Calculated properties

When a defect pair of a B-for-Ga substitution and an O-for-As substitution (BGa–OAs) in gallium(III) arsenide (charge +1, Cs symmetry) is calculated with PBEsol at r2SCAN's lattice (remark: the structure may be metastable in r2SCAN), the length of the B–O bond at the defect center in a supercell of 64 lattice sites with single-k-point sampling is 1.319 Å.